Calculated properties

formula; system; theory; remark; electronic energy of the sixth intermediate relative to the separated reactants (adduct) [kJ/mol]; electronic energy of the seventh transition state relative to the separated reactants (Si-N breaks) [kJ/mol]; electronic energy of the product complex relative to the separated reactants [kJ/mol]
HF-mediated Si–N bond cleavage in the Si(NH2)2(OH)-NHSiH3 cluster model of SiN_x in water; plus 6 explicit H2O, etchant conc. 1 M, proceeding associatively; ωB97M-V/SMD//B3LYP-D4; this method missed its lab check; -119.2; -108.5; -149.5